Computed values

amorphous Al2O3 surface carrying 7.2 × 10¹⁴ OH/cm², band of the Al-O stretch of OH bonded to Al (the highest in wavenumber of 3 such; one mode per cell), simulation cell of 1.1 nm²; r²SCAN+rVV10 (remark: such values missed their lab check in r2SCAN+rVV10; one small patch, and a learned potential made the glass); harmonic frequency 823 cm^-1
baddeleyite-type hafnia, complex formed by a Si-for-Hf substitution and N in an interstitial position, charge +3, C1 symmetry, local vibrational mode: the highest of 4; RPBE at r²SCAN's lattice (remark: its lab check passed, but had no case like this); harmonic vibrational frequency 1094 cm^-1
amorphous SiO2 with 4.1 OH per nm², band of the Si-O stretch of OH bonded to Si (mixed with the motion of the slab's own bonds; the lower in wavenumber of 2 such; 2 modes per cell) at the reacting site before the step O-H* + O-HfCl3* → (O)2HfCl2* + HCl (earlier: HfCl4 binds at O-H and loses Cl as HCl), 1.5 nm² cell; rev-vdW-DF2 (remark: such values missed their lab check in r2SCAN+rVV10; one small patch, and a learned potential made the glass); intensity-weighted mean harmonic frequency 947 cm^-1
InGaZnO4 (space group P2/m), Si on Ga's site next to a vacancy of O, Ga and Zn ordered in rows, charge +1, C1 but nearly Cs symmetry, local vibrational mode: the 2nd highest of 4, mainly a stretch of O-Si; HSE06 at r²SCAN's lattice (remark: its lab check passed, but had no case like this); harmonic vibrational frequency 880 cm^-1